When a neutral Mo vacancy in Ta₃W₄Mo₂ in P-3m1, #164 (36-atom host supercell, chemical potentials taken from the elemental phases) is calculated with PET-OMAD-S (machine-learned potential), the E_form is 4.67 eV.
We ran r2SCAN+SOC on Hf₆In₂N in P-3m1, #164 and found that its DOS within ~0.2 eV of EF is 0.821 states/eV per atom.
We ran vdW-DF-cx on Co₂Fe in I4/mcm, #140 and found that its DOS within ~0.2 eV of EF is 1.158 states/eV per atom, its spin polarisation near the Fermi level is 4.77 % and its max. atomic spin moment ms is 1.683 Bohr magnetons.
We ran r2SCAN+D3(BJ) on a neutral Nb-on-Zr antisite (next to 1 C and 5 N) in Zr₅NbCN₅ in P4/mmm, #123 (48-atom host supercell, chemical potentials taken from the elemental phases) and found that its E_form is 1.57 eV.